Calculated properties

## tetragonal Th₂MoO₅ (I4/m, #87)
r2SCAN, an upper bound results
stabilisation energy of the polar phase relative to the non-polar reference: 0.0 meV atom⁻¹
ferroelectric switching barrier: 0.0 meV atom⁻¹